Relaxed structures from a DFT study of interstitial O near the interface of monoclinic HfO2(001) on amorphous SiO2

They can include metastable forms and reference structures, such as a clean host or a free molecule. Learned potentials proposed many of the starting structures, and made any amorphous part.

A periodic cell (Hf50O179Si39, charge +2), relaxed in r2SCAN:
268
Lattice="11.4649 0 0 0.1224 11.5557 0 0 0 26.6217" pbc="T T T"
O 10.519 1.86 0.1
O 0.555 4.112 0.069
O 2.877 8.634 0.105
O 8.037 8.927 0.112
O 3.484 11.336 0.1
O 1.164 6.779 0.241
O 6.118 4.257 0.32
O 2.809 2.302 0.535
O 9.643 5.292 0.516
O 0.597 9.355 0.481
O 7.456 0.263 0.64
Hf 5.686 11.411 0.703
O 5.359 6.72 0.916
Hf 10.027 9.042 0.964
Hf 3.143 6.706 1.095
Hf 0.795 2.23 1.227
Hf 7.778 4.48 1.244
Hf 9.155 0.779 1.391
Hf 4.714 3.176 1.416
Hf 2.422 10.109 1.547
Hf 11.506 5.548 1.602
Hf 6.902 8.01 1.644
O 1.209 0.313 1.781
O 8.305 2.675 1.784
O 3.595 4.862 1.8
O 5.855 9.674 1.856
O 10.617 7.357 2.015
O 5.468 1.425 2.37
O 7.761 6.158 2.433
O 10.14 10.673 2.405
O 0.89 3.773 2.562
O 3.284 8.316 2.564
O 10.817 1.73 2.734
O 8.579 8.665 2.707
O 6.306 4.003 2.821
O 1.697 6.266 2.757
O 3.886 10.931 2.776
O 10.299 5.101 3.234
O 8.154 0.551 3.279
O 3.544 2.827 3.253
O 1.261 9.724 3.267
O 5.884 7.547 3.431
Hf 7.144 2.274 3.696
Hf 2.613 4.579 3.729
Hf 9.483 6.972 3.725
Hf 4.851 9.315 3.748
Hf 0.34 11.546 3.663
Hf 3.977 1.019 4.05
Hf 8.669 10.304 4.104
Hf 10.855 3.322 4.174
Hf 6.313 5.671 4.173
Hf 1.763 7.932 4.155
O 1.943 0.76 4.416
O 6.655 10.008 4.446
O 8.852 3.022 4.502
O 4.318 5.369 4.476
O 11.229 7.533 4.566
O 5.872 1.296 5.038
O 10.554 10.536 5.05
O 1.309 3.607 5.113
O 8.214 5.917 5.108
O 3.649 8.233 5.154
O 11.15 1.455 5.335
O 6.599 3.767 5.386
O 2.054 6.057 5.394
O 8.95 8.374 5.364
O 4.379 10.702 5.35
O 3.599 2.018 5.918
O 1.365 8.952 5.931
O 8.28 11.285 5.924
O 10.495 4.37 5.96
O 5.949 6.593 6.035
Hf 1.594 1.717 6.301
Hf 6.28 10.944 6.306
Hf 8.475 4.04 6.356
Hf 3.923 6.34 6.379
Hf 10.844 8.606 6.354
Hf 9.905 0.404 6.72
Hf 5.323 2.733 6.726
Hf 0.767 5.046 6.799
Hf 7.697 7.331 6.795
Hf 3.117 9.64 6.757
O 2.135 11.421 7.043
O 8.97 2.223 7.131
O 4.366 4.519 7.136
O 6.714 9.107 7.099
O 11.317 6.842 7.236
O 6.211 1.027 7.661
O 1.653 3.335 7.717
O 10.883 10.258 7.652
O 8.574 5.636 7.769
O 4.004 7.934 7.768
O 0.099 1.276 7.949
O 4.78 10.501 7.937
O 7.015 3.609 7.998
O 2.442 5.903 8.037
O 9.349 8.18 8.027
O 8.829 0.069 8.523
O 4.286 2.42 8.55
O 2.017 9.285 8.533
O 11.154 4.695 8.63
O 6.664 7.017 8.681
Hf 7.912 1.86 8.914
Hf 1.086 11.101 8.886
Hf 3.325 4.191 8.977
Hf 5.667 8.79 8.951
Hf 10.229 6.503 9.075
Hf 4.702 0.582 9.294
Hf 0.157 2.877 9.381
Hf 7.098 5.189 9.445
Hf 9.384 9.816 9.364
Hf 2.493 7.527 9.456
O 2.704 0.247 9.663
O 7.393 9.528 9.721
O 9.636 2.429 9.876
O 5.09 4.879 9.864
O 0.523 7.096 9.926
O 11.27 10.104 10.217
O 6.592 0.825 10.261
O 2.029 3.154 10.307
O 8.966 5.377 10.413
O 4.423 7.723 10.402
O 0.457 0.978 10.542
O 7.333 3.281 10.541
O 5.14 10.216 10.517
O 2.823 5.587 10.639
O 9.676 7.922 10.722
O 4.317 1.595 11.082
O 2.112 8.809 11.142
O 8.972 10.947 11.134
O 11.26 3.841 11.278
Hf 2.312 1.196 11.532
O 6.712 6.093 11.522
Hf 9.215 3.615 11.607
Hf 4.71 5.893 11.649
Hf 7.058 10.472 11.599
Hf 0.093 8.266 11.712
Hf 6.132 2.187 11.809
Hf 10.746 11.546 11.843
Hf 3.89 9.432 11.921
Hf 1.574 4.563 12.021
O 7.504 8.742 12.342
O 3.038 11.109 12.332
Hf 8.41 7.012 12.364
O 4.998 3.836 12.498
O 1.471 6.911 12.574
O 10.979 9.84 12.72
O 9.645 1.654 12.807
O 7.218 0.665 12.882
O 2.537 2.87 12.852
O 4.029 7.681 13.023
O 0.727 0.644 13.125
O 7.616 3.069 13.053
O 9.365 4.942 13.099
O 5.464 10.497 13.088
O 10.481 7.087 13.16
O 3.268 5.38 13.27
O 4.771 1.57 13.619
Si 3.994 3.074 13.564
O 0.507 4.854 13.647
Si 2.724 6.875 13.618
Si 8.254 1.701 13.666
Si 10.59 5.613 13.948
Si 5.042 0.025 14.267
O 8.071 6.955 14.342
O 1.601 9.818 14.255
Si 0.856 11.296 14.466
O 10.804 11.059 15.038
O 3.876 3.518 15.063
O 2.286 7.4 15.081
O 3.942 10.98 15.091
O 8.208 1.675 15.283
O 6.157 0.234 15.396
O 10.418 5.413 15.538
Si 1.587 8.799 15.54
O 8.943 9.16 15.498
O 1.56 0.427 15.694
Si 8.221 7.712 15.757
O 11.493 8.653 15.914
Si 10.335 9.807 15.979
Si 6.893 1.385 16.251
Si 2.914 11.114 16.32
O 5.993 2.736 16.415
O 6.761 7.899 16.393
Si 4.604 3.588 16.497
O 2.407 9.604 16.695
O 4.793 5.164 16.776
O 9.041 6.949 16.954
Si 10.261 5.897 17.079
O 3.529 2.978 17.521
O 10.213 10.355 17.474
O 3.44 0.325 17.568
O 0.159 6.616 17.57
O 4.567 7.724 17.631
O 7.204 0.795 17.717
Si 6.07 8.345 17.773
Si 4.203 6.163 17.919
O 6.291 9.934 17.869
O 2.622 5.995 18.085
O 10.012 4.727 18.21
Si 3.079 1.694 18.376
O 1.501 1.688 18.68
Si 7.025 11.093 18.73
Si 1.22 6.388 18.763
Si 10.059 10.59 19.054
O 6.648 7.721 19.169
O 4.962 5.695 19.267
O 10.732 0.378 19.447
O 8.463 10.676 19.369
O 1.382 7.731 19.629
O 3.972 1.744 19.703
Si 10.72 4.401 19.669
O 0.666 5.197 19.705
Si 0.378 1.478 19.835
O 10.767 9.375 19.868
O 5.957 11.408 19.899
O 11.017 2.85 19.956
Si 6.137 6.469 20.054
O 7.381 5.493 20.326
O 1.823 10.156 20.449
Si 0.744 8.935 20.469
Si 4.819 0.811 20.702
O 9.808 4.884 20.92
O 1.176 1.031 21.2
O 5.82 1.76 21.533
Si 8.343 5.044 21.541
O 5.473 6.866 21.494
O 3.677 0.021 21.578
Si 2.194 11.27 21.581
O 5.211 4.243 22.039
O 0.541 8.504 22.028
O 7.751 3.635 22.146
Si 6.253 3.045 22.38
Si 5.048 5.76 22.594
O 8.339 6.219 22.691
O 1.705 10.636 23.023
O 3.583 5.928 23.203
Si 0.751 9.348 23.383
O 6.107 2.513 23.921
O 6.037 5.894 23.874
Si 7.438 6.646 23.976
O 10.789 9.8 23.987
O 7.211 8.22 24.248
O 10.187 0.721 24.311
O 11.289 3.002 24.416
O 1.748 4.714 24.389
O 8.302 10.499 24.5
O 3.587 1.445 24.616
Si 3.255 5.21 24.622
O 1.357 8.403 24.564
O 10.734 5.507 24.759
Si 9.843 10.803 24.797
Si 4.855 2.464 24.91
O 4.174 3.913 24.957
Si 0.368 4.376 25.067
Si 11.131 1.632 25.2
O 8.16 6.059 25.32
Si 7.338 9.463 25.287
O 1.16 1.087 25.69
O 5.984 10.21 25.729
Si 9.706 6.224 25.763
O 3.444 6.175 25.857
Si 2.791 1.107 25.983
O 10.194 7.719 26.017
Si 1.377 8.262 26.156
O 5.276 1.879 26.397
O 9.997 10.816 26.427
O 5.774 7.479 26.503

A periodic cell (Hf50O179Si39), relaxed in r2SCAN:
268
Lattice="11.4649 0 0 0.1224 11.5557 0 0 0 26.6217" pbc="T T T"
O 10.492 1.859 0.124
O 0.555 4.099 0.06
O 2.871 8.664 0.089
O 7.952 8.828 0.074
O 3.463 11.353 0.112
O 1.186 6.762 0.23
O 6.041 4.424 0.359
O 2.792 2.318 0.544
O 9.679 5.364 0.467
O 0.597 9.35 0.541
O 7.453 0.263 0.644
O 5.405 7.107 0.714
Hf 5.686 11.4 0.711
Hf 3.516 6.794 0.955
Hf 10 9.039 0.987
Hf 0.777 2.242 1.24
Hf 7.892 4.455 1.212
Hf 9.13 0.783 1.415
Hf 4.662 3.15 1.464
Hf 0.136 5.596 1.583
Hf 6.826 7.975 1.644
Hf 2.41 10.106 1.559
O 1.201 0.33 1.788
O 3.635 4.909 1.785
O 8.34 2.669 1.871
O 5.883 9.739 1.903
O 10.634 7.367 2.007
O 5.45 1.428 2.399
O 7.752 6.182 2.422
O 10.142 10.698 2.411
O 0.911 3.787 2.555
O 3.279 8.359 2.571
O 8.613 8.684 2.719
O 10.821 1.752 2.754
O 6.294 3.995 2.809
O 1.676 6.275 2.83
O 3.865 10.956 2.792
O 3.516 2.838 3.243
O 10.284 5.098 3.188
O 8.133 0.547 3.298
O 1.248 9.744 3.283
O 5.88 7.562 3.469
Hf 0.213 0.006 3.668
Hf 7.148 2.296 3.707
Hf 2.612 4.631 3.719
Hf 9.48 6.976 3.699
Hf 4.847 9.337 3.747
Hf 3.975 1.03 4.059
Hf 6.321 5.674 4.144
Hf 1.768 7.941 4.134
Hf 8.664 10.299 4.106
Hf 10.856 3.36 4.162
O 1.939 0.778 4.426
O 8.861 3.025 4.528
O 4.327 5.373 4.484
O 6.655 10.013 4.474
O 11.222 7.543 4.566
O 5.867 1.307 5.055
O 1.306 3.634 5.11
O 8.216 5.919 5.099
O 10.548 10.548 5.054
O 3.65 8.243 5.16
O 11.15 1.47 5.346
O 6.604 3.773 5.389
O 2.069 6.072 5.419
O 8.946 8.379 5.372
O 4.374 10.72 5.354
O 3.594 2.044 5.918
O 1.361 8.966 5.926
O 8.28 11.293 5.941
O 10.496 4.4 5.955
O 5.96 6.587 6.038
Hf 1.59 1.732 6.299
Hf 10.846 8.612 6.345
Hf 6.281 10.953 6.31
Hf 8.479 4.053 6.355
Hf 3.937 6.349 6.38
Hf 9.905 0.412 6.718
Hf 5.322 2.742 6.727
Hf 3.108 9.644 6.749
Hf 0.776 5.061 6.796
Hf 7.696 7.337 6.784
O 2.14 11.438 7.046
O 8.977 2.237 7.143
O 4.372 4.528 7.148
O 6.715 9.113 7.106
O 11.323 6.855 7.242
O 10.882 10.269 7.648
O 6.214 1.041 7.67
O 1.653 3.348 7.718
O 8.577 5.65 7.77
O 4.008 7.948 7.77
O 4.782 10.512 7.938
O 0.103 1.284 7.956
O 7.017 3.621 8.002
O 2.447 5.911 8.047
O 9.351 8.188 8.031
O 8.83 0.078 8.528
O 4.28 2.424 8.55
O 2.009 9.29 8.512
O 11.15 4.7 8.626
O 6.663 7.023 8.684
Hf 7.914 1.868 8.914
Hf 5.668 8.799 8.949
Hf 1.09 11.105 8.883
Hf 3.324 4.203 8.984
Hf 10.231 6.512 9.073
Hf 4.706 0.59 9.294
Hf 0.161 2.888 9.38
Hf 7.1 5.2 9.444
Hf 9.383 9.823 9.36
Hf 2.497 7.547 9.46
O 2.708 0.242 9.674
O 7.393 9.53 9.726
O 9.639 2.43 9.88
O 5.095 4.882 9.868
O 0.531 7.094 9.926
O 11.263 10.118 10.208
O 6.594 0.83 10.261
O 2.026 3.167 10.308
O 8.966 5.379 10.412
O 4.432 7.724 10.398
O 0.461 0.983 10.548
O 7.335 3.285 10.544
O 5.138 10.223 10.518
O 2.831 5.594 10.644
O 9.69 7.918 10.723
O 4.319 1.608 11.08
O 2.114 8.838 11.111
O 8.969 10.948 11.139
O 11.255 3.861 11.267
Hf 2.313 1.198 11.535
O 6.714 6.104 11.523
Hf 9.216 3.618 11.603
Hf 4.709 5.91 11.641
Hf 7.061 10.451 11.607
Hf 0.118 8.25 11.711
Hf 6.133 2.184 11.803
Hf 10.751 11.53 11.835
Hf 3.858 9.459 11.909
Hf 1.558 4.582 12.04
Hf 8.417 7.018 12.369
O 7.527 8.746 12.367
O 3.032 11.137 12.364
O 5.006 3.84 12.497
O 1.466 6.877 12.576
O 11.001 9.83 12.715
O 9.64 1.65 12.805
O 7.213 0.658 12.887
O 2.537 2.877 12.85
O 4.011 7.707 13.013
O 0.699 0.655 13.143
O 7.607 3.065 13.059
O 9.361 4.925 13.104
O 5.466 10.492 13.092
O 10.487 7.065 13.16
O 3.287 5.387 13.281
Si 3.995 3.08 13.549
O 4.773 1.575 13.617
Si 2.716 6.88 13.599
Si 8.25 1.697 13.658
O 0.484 4.777 13.666
Si 10.597 5.585 13.941
Si 5.032 0.026 14.251
O 8.077 6.921 14.347
O 1.599 9.821 14.264
Si 0.836 11.291 14.464
O 3.873 3.501 15.058
O 2.292 7.4 15.077
O 3.933 10.989 15.09
O 10.79 11.04 15.054
O 8.201 1.668 15.281
O 6.136 0.236 15.399
O 10.425 5.42 15.544
Si 1.589 8.793 15.533
O 8.936 9.134 15.519
O 1.537 0.419 15.703
Si 8.212 7.679 15.746
O 11.496 8.635 15.915
Si 10.332 9.781 15.984
Si 6.886 1.38 16.242
Si 2.9 11.111 16.31
O 5.994 2.737 16.428
O 6.744 7.863 16.374
Si 4.6 3.584 16.485
O 2.405 9.598 16.696
O 4.77 5.166 16.754
O 9.014 6.926 16.97
Si 10.248 5.891 17.077
O 3.527 2.978 17.518
O 10.218 10.315 17.489
O 3.427 0.319 17.563
O 0.124 6.631 17.6
O 4.558 7.72 17.63
O 7.201 0.781 17.709
Si 6.075 8.313 17.758
Si 4.18 6.159 17.898
O 6.326 9.897 17.858
O 2.596 6.007 18.066
O 10.016 4.704 18.199
Si 3.078 1.691 18.366
O 1.5 1.7 18.678
Si 7.03 11.074 18.717
Si 1.203 6.391 18.77
O 6.649 7.668 19.146
Si 10.066 10.579 19.062
O 4.929 5.666 19.242
O 10.741 0.373 19.435
O 8.469 10.679 19.375
O 3.973 1.733 19.69
Si 10.714 4.392 19.663
O 0.663 5.186 19.704
O 1.376 7.725 19.65
Si 0.382 1.474 19.834
O 10.773 9.381 19.901
O 5.934 11.365 19.867
O 11.015 2.842 19.961
Si 6.126 6.412 20.022
O 7.353 5.404 20.262
Si 0.753 8.934 20.496
O 1.838 10.152 20.458
Si 4.833 0.8 20.681
O 9.792 4.881 20.9
O 1.184 1.026 21.194
O 5.882 1.746 21.448
Si 8.316 5.032 21.508
O 5.477 6.818 21.46
O 3.69 0.029 21.576
Si 2.206 11.27 21.59
O 5.235 4.199 22.02
O 0.563 8.507 22.053
O 7.765 3.625 22.157
Si 6.271 3.001 22.369
Si 5.06 5.716 22.574
O 8.277 6.27 22.578
O 1.714 10.645 23.028
O 3.568 5.851 23.122
Si 0.749 9.363 23.412
O 6.045 5.888 23.845
O 6.074 2.389 23.864
Si 7.424 6.702 23.906
O 10.771 9.834 23.949
O 7.081 8.259 24.171
O 10.145 0.721 24.341
O 11.197 3.025 24.435
O 1.777 4.569 24.363
O 8.28 10.463 24.512
O 3.58 1.458 24.638
Si 3.258 5.157 24.561
O 1.337 8.44 24.602
O 10.832 5.579 24.742
Si 9.813 10.79 24.812
Si 4.878 2.445 24.924
O 4.246 3.918 24.916
Si 0.375 4.371 25.066
Si 11.087 1.647 25.221
O 8.269 6.224 25.185
Si 7.269 9.443 25.276
O 1.137 1.124 25.683
O 3.42 6.195 25.729
Si 9.771 6.301 25.722
O 5.943 10.224 25.73
Si 2.771 1.121 25.997
O 10.26 7.796 26.001
O 7.105 3.91 26.08
Si 1.359 8.247 26.202
O 5.269 1.916 26.433
O 9.979 10.789 26.433

A periodic cell (Hf50O179Si39, charge -1, net moment 1 μB), relaxed in r2SCAN:
268
Lattice="11.4649 0 0 0.1224 11.5557 0 0 0 26.6217" pbc="T T T"
O 10.524 1.873 0.122
O 0.561 4.077 0.102
O 3.448 11.286 0.079
O 1.192 6.71 0.199
O 2.931 8.586 0.182
O 8.085 8.987 0.182
O 6.178 4.143 0.289
O 2.79 2.256 0.525
O 9.665 5.313 0.499
O 0.642 9.312 0.532
Hf 5.706 11.359 0.633
O 7.468 0.249 0.699
Hf 10.042 9.038 0.999
Hf 0.803 2.236 1.249
Hf 7.774 4.5 1.236
Hf 3.453 6.703 1.183
Hf 9.154 0.8 1.421
Hf 4.748 3.187 1.393
Hf 0.123 5.586 1.596
Hf 6.814 7.957 1.648
Hf 2.437 10.1 1.582
O 3.424 4.723 1.716
O 5.314 6.62 1.691
O 1.2 0.311 1.796
O 8.333 2.709 1.811
O 5.781 9.664 1.841
O 10.657 7.363 2.024
O 5.493 1.469 2.402
O 10.149 10.698 2.437
O 7.825 6.174 2.459
O 0.893 3.776 2.584
O 3.287 8.386 2.657
O 8.606 8.689 2.719
O 10.828 1.751 2.758
O 6.301 4.041 2.803
O 1.748 6.3 2.784
O 3.873 10.986 2.796
O 10.345 5.135 3.249
O 8.203 0.608 3.329
O 3.577 2.847 3.302
O 1.245 9.744 3.299
Hf 0.218 0.006 3.671
Hf 7.128 2.312 3.682
Hf 2.607 4.577 3.705
Hf 9.468 6.99 3.708
O 6.141 7.761 3.736
Hf 4.875 9.351 3.771
Hf 3.996 1.038 4.05
Hf 6.272 5.773 4.079
Hf 8.67 10.32 4.09
Hf 10.847 3.359 4.167
Hf 1.773 7.946 4.16
O 1.942 0.797 4.425
O 4.288 5.47 4.415
O 6.649 10.217 4.405
O 8.848 3.069 4.503
O 11.224 7.568 4.574
O 5.875 1.331 5.069
O 1.303 3.626 5.128
O 8.202 5.936 5.107
O 10.556 10.554 5.072
O 3.657 8.248 5.194
O 11.144 1.475 5.352
O 6.577 3.788 5.366
O 2.038 6.076 5.417
O 8.936 8.401 5.37
O 4.371 10.721 5.368
O 3.598 2.017 5.949
O 1.363 8.974 5.948
O 10.487 4.393 5.975
O 8.295 11.272 5.971
O 5.941 6.52 6.081
Hf 1.594 1.737 6.292
Hf 8.449 4.079 6.321
Hf 10.835 8.631 6.337
Hf 6.289 10.988 6.296
Hf 3.92 6.363 6.368
Hf 9.908 0.427 6.717
Hf 5.322 2.76 6.71
Hf 0.763 5.068 6.789
Hf 7.673 7.341 6.752
Hf 3.114 9.656 6.754
O 8.951 2.246 7.122
O 4.313 4.515 7.108
O 6.667 9.108 7.054
O 2.124 11.44 7.051
O 11.306 6.863 7.239
O 6.215 1.058 7.673
O 1.644 3.358 7.729
O 10.88 10.28 7.665
O 8.569 5.663 7.771
O 3.999 7.952 7.782
O 4.777 10.531 7.944
O 0.098 1.297 7.963
O 7.001 3.644 7.987
O 2.435 5.928 8.045
O 9.335 8.206 8.02
O 8.842 0.104 8.545
O 2.012 9.306 8.527
O 4.292 2.445 8.565
O 11.148 4.717 8.638
O 6.67 7.049 8.689
Hf 7.909 1.885 8.893
Hf 5.662 8.811 8.93
Hf 1.085 11.115 8.881
Hf 3.311 4.208 8.964
Hf 10.221 6.528 9.055
Hf 4.705 0.604 9.286
Hf 9.384 9.835 9.347
Hf 0.158 2.9 9.373
Hf 7.097 5.216 9.423
Hf 2.492 7.555 9.45
O 2.704 0.26 9.673
O 7.387 9.564 9.694
O 5.086 4.91 9.842
O 9.632 2.454 9.871
O 0.522 7.115 9.918
O 11.263 10.123 10.219
O 6.593 0.839 10.257
O 2.023 3.173 10.312
O 8.956 5.4 10.42
O 4.428 7.735 10.398
O 7.324 3.3 10.532
O 5.133 10.23 10.513
O 0.454 0.993 10.555
O 2.82 5.601 10.635
O 9.68 7.935 10.712
O 4.318 1.605 11.089
O 2.11 8.847 11.116
O 8.966 10.949 11.144
O 11.25 3.869 11.268
Hf 2.312 1.202 11.531
O 6.705 6.107 11.517
Hf 9.21 3.632 11.589
Hf 4.704 5.923 11.618
Hf 7.056 10.46 11.587
Hf 0.114 8.266 11.698
Hf 6.132 2.193 11.79
Hf 10.745 11.534 11.834
Hf 3.854 9.463 11.9
Hf 1.559 4.583 12.024
Hf 8.41 7.02 12.341
O 7.512 8.745 12.338
O 3.026 11.141 12.368
O 5 3.842 12.485
O 1.459 6.89 12.572
O 10.995 9.837 12.726
O 9.634 1.651 12.806
O 7.203 0.665 12.883
O 2.532 2.878 12.853
O 4.009 7.715 13.009
O 7.602 3.073 13.051
O 9.362 4.922 13.106
O 10.477 7.07 13.141
O 5.466 10.493 13.082
O 0.685 0.651 13.157
O 3.285 5.392 13.263
Si 3.993 3.084 13.54
O 4.767 1.577 13.625
Si 8.242 1.704 13.649
Si 2.715 6.883 13.584
O 0.491 4.785 13.656
Si 10.603 5.594 13.92
Si 5.027 0.023 14.239
O 8.047 6.912 14.325
O 1.597 9.807 14.262
Si 0.828 11.273 14.466
O 3.884 3.52 15.048
O 2.303 7.384 15.072
O 3.936 10.967 15.078
O 10.795 11.014 15.088
O 8.186 1.673 15.276
O 6.128 0.227 15.396
O 10.45 5.451 15.527
Si 1.592 8.772 15.524
O 8.937 9.098 15.508
O 1.542 0.402 15.7
Si 8.185 7.656 15.728
O 11.5 8.593 15.897
Si 10.334 9.734 15.984
Si 6.877 1.37 16.239
Si 2.904 11.088 16.298
O 5.978 2.722 16.444
O 6.723 7.871 16.364
Si 4.585 3.571 16.487
O 2.401 9.579 16.691
O 4.752 5.148 16.786
O 8.963 6.879 16.955
Si 10.225 5.879 17.061
O 3.498 2.949 17.497
O 10.211 10.219 17.505
O 3.443 0.29 17.551
O 4.535 7.71 17.622
O 7.203 0.758 17.7
O 11.522 6.65 17.651
Si 6.053 8.298 17.755
Si 4.14 6.156 17.906
O 6.294 9.883 17.875
O 2.55 6.024 18.043
O 10.012 4.643 18.132
Si 3.07 1.656 18.35
O 1.491 1.633 18.652
Si 7.02 11.06 18.716
Si 1.163 6.363 18.785
O 6.622 7.638 19.137
Si 10.05 10.508 19.071
O 4.858 5.678 19.271
O 10.741 0.296 19.42
O 8.453 10.643 19.369
Si 10.697 4.317 19.598
O 3.958 1.717 19.678
O 0.651 5.102 19.659
O 1.333 7.65 19.731
Si 0.372 1.408 19.807
O 10.989 2.768 19.898
O 10.734 9.315 19.935
O 5.943 11.385 19.873
Si 6.088 6.396 20.031
O 7.303 5.364 20.238
O 1.795 10.096 20.474
Si 0.711 8.88 20.553
Si 4.802 0.783 20.683
O 9.755 4.798 20.813
O 1.168 0.986 21.174
O 5.793 1.736 21.507
Si 8.297 4.966 21.456
O 5.467 6.817 21.474
O 3.785 11.535 21.543
Si 2.18 11.226 21.59
O 7.733 3.566 22.105
O 5.206 4.215 22.055
O 0.526 8.491 22.116
Si 6.231 3.001 22.389
O 8.333 6.18 22.53
Si 5.075 5.737 22.622
O 1.711 10.627 23.037
O 3.626 5.916 23.256
Si 0.747 9.356 23.472
O 6.112 5.89 23.842
O 6.086 2.437 23.907
Si 7.525 6.652 23.875
O 7.386 8.244 24.005
O 10.795 9.847 24.033
O 10.103 0.73 24.367
O 11.341 2.991 24.438
O 1.846 4.701 24.502
O 3.546 1.441 24.605
O 1.4 8.436 24.631
O 8.264 10.411 24.621
Si 3.351 5.222 24.712
O 10.848 5.525 24.768
Si 4.846 2.41 24.929
Si 9.778 10.788 24.867
O 4.243 3.892 24.983
Si 0.431 4.361 25.111
O 8.298 6.008 25.141
Si 11.113 1.616 25.221
Si 7.23 9.271 25.319
O 1.133 1.024 25.666
Si 9.771 6.228 25.744
O 5.967 10.259 25.654
O 3.654 6.218 25.895
Si 2.762 1.065 25.982
O 10.196 7.736 26.021
Si 1.439 8.207 26.23
O 6.458 7.798 26.259
O 5.245 1.799 26.393
O 10.038 10.825 26.482
